Computed values

r2SCAN ΔSCF on r2SCAN+rVV10 geometries run on bare NiAl (110) substrate, Cl atom (in CH3Cl2Si; bonded to Si; one of 2 alike) of reacted SiMeCl3 (split into CH3Cl2Si (on Ni) and Cl (on Al and Ni)), coverage 1.08 per nm² (remark: its lab check passed, but had no case like this; other products may be lower) finished: core-level Cl 2p3/2 binding energy (from the Fermi level, calibrated to one measured line) = 199.17 eV
ωB97M-V//ωB97X-D3(BJ) run on gaseous SiH(nBu), name: butylhydridosilicon (remark: not checked against measurements) finished: adiabatic ionization energy = 7.58 eV